amorphous Ta₂O₅ surface bearing 4.7 OH groups per nm², reaction O-H* + HfCl4 → O-HfCl3* + HCl, 1.27 nm² surface unit cell, gas-phase pressure of 10 Pa
functional: transition-state theory on HSE06-D3(BJ)//r2SCAN+rVV10
remark: r2SCAN+rVV10 missed its lab check on sticking probabilities; a lower path may exist; one patch of a glass that a learned potential made; the slab has a lower form; with estimated vibrations
Arrhenius Ea of the reaction from the adsorbed state at 250 °C: 0.65 eV
base-10 logarithm of the unimolecular rate constant from the adsorbed state in s⁻¹ at 250 °C: 7.3
lg(k_rev/s⁻¹), T = 250 °C: 8.3
log10 of the reaction probability per impingement at T = 250 °C: 0.0

clean Ru(0001) surface, reaction Ru(dmbd)(CO)3 → C9H9O3Ru* + H* (by C-H scission; Ru(dmbd)(CO)3 = tricarbonyl(2,3-dimethylbutadiene)ruthenium) at a full inhibitor layer of acetylacetone (enol) (bound by Hacac → C5H7O2* + ½ H2; 2.5 per nm²), 1.57 nm² surface unit cell, gas-phase pressure of 10 Pa
functional: transition-state theory on rev-vdW-DF2//r2SCAN+rVV10
remark: not checked against measurements; an unconfirmed saddle; its electronic state is in doubt; with estimated vibrations
Arrhenius Ea of the reaction from the adsorbed state at 250 °C: 1.74 eV
base-10 logarithm of the unimolecular rate constant from the adsorbed state in s⁻¹ at 250 °C: -5.0
log10 of the reaction probability per impingement at T = 250 °C: -18.2

amorphous TiO₂ surface bearing 4.1 OH groups per nm², reaction [C5H7O2]* + Ru(tmm)(CO)3 → [C5H7O2]Ru(tmm)(CO)2* + CO (Ru(tmm)(CO)3 = tricarbonyl(trimethylenemethane)ruthenium) at a full inhibitor layer of acetylacetone (enol) (bound by Hacac + OH* → C5H7O2* + H2O; 2.0 per nm²), 1.46 nm² surface unit cell, gas-phase pressure of 10 Pa
functional: transition-state theory on HSE06-D3(BJ)//r2SCAN+rVV10
remark: not checked against measurements; one patch of a glass that a learned potential made; with estimated vibrations
Arrhenius Ea of the reaction from the adsorbed state at 250 °C: 1.82 eV
base-10 logarithm of the unimolecular rate constant from the adsorbed state in s⁻¹ at 250 °C: -4.8
lg(k_rev/s⁻¹), T = 250 °C: 9.7
Arrhenius activation energy for desorption of the gaseous product at 250 °C: 0.18 eV
lg(k_des/s⁻¹) for gaseous product desorption, T = 250 °C: 10.9
log10 of the reaction probability per impingement at T = 250 °C: -14.5

amorphous InGaZnO₄ surface bearing 6.9 OH groups per nm², reaction HfCl4 → HfCl3* + Cl* at a full inhibitor layer of (dimethylamino)trimethylsilane (bound by SiMe3(NMe2) + H* → SiC3H9* + C2H7N; 3.4 per nm²), less one molecule per cell,, 1.16 nm² surface unit cell, gas-phase pressure of 10 Pa
functional: transition-state theory on ωB97M-V//r2SCAN+rVV10
remark: not checked against measurements; from a constrained structure, not a true saddle; one patch of a glass that a learned potential made; the slab has a lower form; the top may be a constrained point on the way into the layer; with estimated vibrations
Arrhenius Ea of the reaction from the adsorbed state at 250 °C: 0.05 eV
base-10 logarithm of the unimolecular rate constant from the adsorbed state in s⁻¹ at 250 °C: 11.6
lg(k_rev/s⁻¹), T = 250 °C: -2.6
log10(r_fwd / s⁻¹) per site at 250 °C, reverse reaction neglected: 3.5

bare Co(0001), reaction Hf(NMe2)4 → C8H23HfN4* + H* (by C-H scission; Hf(NMe2)4 = tetrakis(dimethylamido)hafnium) at a full inhibitor layer of ethanol (bound by EtOH → C2H5O* + ½ H2; 5.4 per nm²), 1.47 nm² cell, gas at 10 Pa
functional: transition-state theory on r2SCAN+rVV10
remark: not checked against measurements; an unconfirmed saddle; the inhibitors move aside, over an unknown barrier; with estimated vibrations
Arrhenius Ea of the reaction from the adsorbed state at 250 °C: 1.72 eV
log10 of the forward prefactor in s⁻¹ at 250 °C, with the adsorbed state as the initial state: 9.9
base-10 logarithm of the unimolecular rate constant from the adsorbed state in s⁻¹ at 250 °C: -6.7
lg(k_rev/s⁻¹), T = 250 °C: 9.5
log10 of the reaction probability per impingement at T = 250 °C: -20.4

clean W(110) surface, reaction HfCl4 → HfCl3* + Cl* at a full inhibitor layer of butylamine (bound by BuNH2 → C4H10N* + ½ H2; 6.1 per nm²), 1.48 nm² surface unit cell, gas-phase pressure of 10 Pa
functional: transition-state theory on optB88-vdW//r2SCAN+rVV10
remark: not checked against measurements; a higher saddle may lie on the way; from a constrained structure, not a true saddle; the top may be a constrained point on the way into the layer; with estimated vibrations
Arrhenius Ea of the reaction from the adsorbed state at 250 °C: 3.46 eV
base-10 logarithm of the unimolecular rate constant from the adsorbed state in s⁻¹ at 250 °C: -21.5
lg(k_rev/s⁻¹), T = 250 °C: 1.9
log10(r_fwd / s⁻¹) per site at 250 °C, reverse reaction neglected: -30.6

amorphous SiO₂ surface bearing 4.1 OH groups per nm², reaction O-H* + HfCl4 → O-HfCl3* + HCl at a full inhibitor layer of butyl(dimethylamino)dimethylsilane (bound by SiMe2(nBu)(NMe2) + H* → SiC6H15* + C2H7N; 2.1 per nm²), less one molecule per cell,, 1.45 nm² surface unit cell, gas-phase pressure of 10 Pa
functional: transition-state theory on optB88-vdW//r2SCAN+rVV10
remark: not checked against measurements; one patch of a glass that a learned potential made; the slab has a lower form; with estimated vibrations
Arrhenius Ea of the reaction from the adsorbed state at 250 °C: 0.53 eV
base-10 logarithm of the unimolecular rate constant from the adsorbed state in s⁻¹ at 250 °C: 8.0
lg(k_rev/s⁻¹), T = 250 °C: 9.8
lg(k_des/s⁻¹) for gaseous product desorption, T = 250 °C: 12.9
log10 of the reaction probability per impingement at T = 250 °C: -0.2

clean TiN(100) surface, reaction C2H5O* + H2O → EtOH + OH* at a full inhibitor layer of ethanol (bound by EtOH → C2H5O* + ½ H2; 6.7 per nm²), 1.78 nm² surface unit cell, gas-phase pressure of 10 Pa
functional: transition-state theory on optB88-vdW//r2SCAN+rVV10
remark: r2SCAN+rVV10 missed its lab check on layers' densities and losses; the reference surface relaxed to a lower form
Arrhenius Ea of the reaction from the adsorbed state at 250 °C: 0.13 eV
base-10 logarithm of the unimolecular rate constant from the adsorbed state in s⁻¹ at 250 °C: 11.8
Arrhenius activation energy for desorption of the gaseous product at 250 °C: 1.25 eV
lg(k_des/s⁻¹) for gaseous product desorption, T = 250 °C: 6.2
log10 of the reaction probability per impingement at T = 250 °C: -4.4